Calculated properties

r²SCAN+U gives TiV2O4 in Cm a shear modulus of 62 GPa and a Young's modulus of 168 GPa.